DFT results

HSE06 on r2SCAN geometries gives an O atom (bonded to 1 Ga and 2 Zn; 2.79 Å from the defect) at an O vacancy holding one H (charge +1; as H on metal; the missing O was bonded to 1 In and 2 Ga; nearest metals Ga at 1.8 Å, Ga at 1.8 Å, In at 2.2 Å, Zn at 3.4 Å and In at 3.4 Å) in amorphous InGaZnO4 of low density (5.53 g/cm³) (remark: such values missed their lab check; a learned potential made the glass) a C_Q (e²qQ/h) of ¹⁷O of 5.56 MHz.